Computed values

We ran rSCAN on a (110) film of IrCuAl2 (about 8 Å thick, with Ta for the outermost Al) and found that its workfunction is 4.4 eV.